* interstitial indium near the interface between amorphous HfO2 and the underlying amorphous In3GaZn2O8, 5.3 Å into the amorphous HfO2 from interface 1, bonded to 6 O at charge +3, bonded to 1 Hf + 4 O at charge +1: TASK (remark: one site in one model; one charge is only metastable; includes a wider rearrangement of the stack; the defect moves or rebonds away from this site; not converged with the cell's size; its depth differs with its charge; the same calculation in HSE06 missed its lab check) (+3/+2) charge transition level above the VBM of amorphous In3GaZn2O8 2.28 eV